Calculated properties

Formula	Symmetry	experiment	Functional	c33 [GPa]	c44 [GPa]	c66 [GPa]
MnBi₂Te₄	R3̄m, no. 166	-	PBE+U	9.6	6.3	19.0
hcp Mg	P63/mmc	C33 = 61.5 GPa (hexagonal, single crystal, 298 K, adiabatic), C44 = 16.8 GPa (hexagonal, single crystal), C66 = 17.38 GPa (hcp, 240 K)	revPBE+D3	80.9	23.7	21.0
YBCO (Ba2YCu3O7)	-	-	vdW-DF3-opt2	167	54.0	88.0
orthorhombic Cr₃C₂	-	-	r2SCAN+D3	432	216	230